tetragonal Cl4 H2 K1 Rb1 (space group I422, no. 97) / LDA (remark: doubtful: it includes the strain energy of another functional's geometry) / mixing energy relative to KHCl2 and RbHCl2 in the I4/mcm structure: 4.271 meV atom⁻¹